First-principles data

crystal & system & theory & remark & calculated shift in bandgap energy from the undoped to the doped crystal (host-like band edges) [eV] \\
\hline
InAs (F-43m) with P on 6.25% of the As sites (1.1×10²¹ cm⁻³) & periodic array of neutral dopants, at the undoped r2SCAN+rVV10 lattice, no spin-orbit coupling & HSE06 on r²SCAN geometries & this method missed its lab check & 0.022 \\
2H-WSe2 (P63/mmc) with Ta on 4.17% of the W sites (6.7×10²⁰ cm⁻³) & bulk layered crystal, periodic array of neutral dopants, at the undoped r2SCAN+rVV10 lattice, no spin-orbit coupling & r²SCAN on r²SCAN+rVV10 geometries & the same calculation in HSE06 missed its lab check & -0.034 \\
ZnO (space group P63mc) doped with 1.2×10²¹ cm⁻³ Ga (2.78% of the Zn sublattice) & periodic dopants in charge state q = 0, undoped lattice parameters from r2SCAN, w/o SOC & LAK on r²SCAN geometries & the same calculation in HSE06 missed its lab check & -0.057 \\
R3m InGaZnO$_{4}$ with 25% of the Ga atoms replaced by Zr (3.1×10²¹ cm⁻³) & Ga and Zn on separate crystal planes, periodically arranged neutral dopants, cell fixed to the undoped r2SCAN one, spin-orbit interaction omitted & LAK on r²SCAN geometries & the same calculation in HSE06 missed its lab check & 0.247 \\
ZnO (P63mc) with S on 2.78% of the O sites (1.2×10²¹ cm⁻³) & periodic array of neutral dopants, at the undoped r2SCAN lattice, no spin-orbit coupling & TASK on r²SCAN geometries & the same calculation in HSE06 missed its lab check & 0.002 \\
2H-WS2 (P63/mmc) with Br on 1.56% of the S sites (5.7×10²⁰ cm⁻³) & bulk layered crystal, periodic array of neutral dopants, at the undoped r2SCAN+rVV10 lattice, no spin-orbit coupling & r²SCAN on r²SCAN+rVV10 geometries & the same calculation in HSE06 missed its lab check & -0.073 \\
InAs (F-43m) with Tl on 3.12% of the In sites (5.6×10²⁰ cm⁻³) & periodic array of neutral dopants, at the undoped r2SCAN+rVV10 lattice, no spin-orbit coupling & HSE06 on r²SCAN geometries & this method missed its lab check & -0.052 \\
SnO2 (P42/mnm) with Zr on 2.08% of the Sn sites (5.7×10²⁰ cm⁻³) & periodic array of neutral dopants, at the undoped r2SCAN lattice, no spin-orbit coupling & LAK on r²SCAN geometries & the same calculation in HSE06 missed its lab check & 0.089 \\
GaN:Sn (P6₃mc) with [Sn] = 9.2×10²⁰ cm⁻³ (2.08% of Ga sites) & periodic dopants in charge state q = 0, undoped lattice parameters from r2SCAN, w/o SOC & TASK on r²SCAN geometries & the same calculation in HSE06 missed its lab check & -0.129 \\
ZnO (P63mc) with Nb on 6.25% of the Zn sites (2.6×10²¹ cm⁻³) & periodic array of neutral dopants, at the undoped r2SCAN lattice, no spin-orbit coupling & r2SCAN & the same calculation in HSE06 missed its lab check & -0.017 \\
SiGe (F-43m) with B on 3.12% of the Si sites (7.3×10²⁰ cm⁻³) & ordered alloy, periodic array of neutral dopants, at the undoped r2SCAN lattice, no spin-orbit coupling & r2SCAN & the same calculation in HSE06 missed its lab check & -0.013 \\
bulk GaAs (F-43m) in which 3.12% of the arsenic sites are occupied by carbon (impurity density 6.9×10²⁰ cm⁻³) & periodic dopants in charge state q = 0, undoped lattice parameters from r2SCAN, w/o SOC & TASK on r²SCAN geometries & the same calculation in HSE06 missed its lab check & -0.213 \\